Q: What does PBEsol give for TiAl4 (R-3m)?
A: The ab-plane electron-phonon resistivity at 300 K is 11.29 uOhm cm, the c-axis electron-phonon resistivity at 300 K is 48.09 uOhm cm, the λ_ep is 0.563 and the electronic mean free path ℓ at 300 K is 8.295 nm.

Task: estimate the HSE06 result for ZrAgGa2 (P4/mmm) (at 4.5 GPa).
Answer: calculated bandgap 0.0 eV

Q: What does HSE06 give for Bi2Sn3P6 (R3m)?
A: The mean atomic volume is 22 Å³ per atom.

Q: What does r²SCAN give for Rb2GeCl2Br4 (C2/m) (remark: doubtful)?
A: The average high-frequency dielectric constant is 3.165 and the orientationally averaged refractive index in the long-wavelength limit is 1.779.

Task: estimate the PBE0 result for Mg2Zn3SSe4 (R3m) (-0.8% biaxial strain in the (10-10) plane).
Answer: calculated smallest valence-to-conduction band gap at the same k-point 3.312 eV, energy relative to the unstrained structure 0.968 meV/atom and mean biaxial stress (tension positive) -0.821 GPa

Q: What does r²SCAN give for SrTa2O6 (strontium tantalum oxide) (C2/m, No. 12) (remark: without LO-TO splitting)?
A: The ω_max(Γ) is 859 1/cm.

Task: estimate the PBEsol result for TlCuAgInCl6 (R3, No. 146).
Answer: static dielectric constant ε_0 10

Q: What does BEEF-vdW give for InScB2N4 (I-42m)?
A: The mean atomic volume is 10 Å³ per atom.

Task: estimate the r²SCAN result for the K-Sr-Pd-Ag compound KSrPdAg (Amm2, No. 38).
Answer: D_calc 4.691 g/cc, nearest-neighbor distance averaged over all atoms 3.019 Å, lattice constant a 4.487 Å, b lattice parameter 4.402 Å, unit-cell edge length c 12.22 Å and mean bond length between the K site and its 7 nearest neighbours 3.372 Å

Task: estimate the HSE06+D3 result for AlAsSiSe (P3m1, No. 156) (under uniaxial strain of -1% in the [11-20] direction).
Answer: softest optical mode frequency at q = 0 (negative if unstable) 68.28 1/cm

Task: estimate the PBEsol result for the Nb-Pd-Cu compound NbPdCu4 (F-43m, No. 216) (remark: without LO-TO splitting).
Answer: ω_max(Γ) 384 1/cm

Task: estimate the PBEsol result for ordered CdS0.2Te0.8 (I-4, No. 82) (strained +3.38% in shear between [001] and [110]).
Answer: softest optical mode frequency at q = 0 (negative if unstable) 40.51 1/cm

Q: What does HSE06 give for BaMgTl2Cl6 (barium magnesium thallium chloride) (R-3, No. 148) (lattice parameters set to SrMgTl2Cl6 values)?
A: The calculated smallest valence-to-conduction band gap at the same k-point is 5.133 eV.

Task: estimate the WC result for ordered Mg0.5Zn0.5Au (P4/mmm, No. 123) (remark: doubtful).
Answer: ⟨v_F⟩ 13.05 10⁵ m/s

Q: What does PBEsol give for InAl2P2As (P3m1)?
A: The mean atomic volume is 23 Å³ per atom.

Task: estimate the HSE06+D3(BJ) result for ScSiTe3 (P-31m, No. 162).
Answer: mean atomic volume 28 Å³ per atom